Computed values

[r2SCAN+U] TbCrTeO6 in P-31c: maximum atomic-sphere spin moment excluding 4f moments = 2.43 μB